Compound; Space group; Case; Theory; E_g (PBE0, α = 17%) [eV]
NaAlS2; R-3m; share: 17; PBE0 with 17% exact exchange; 3.72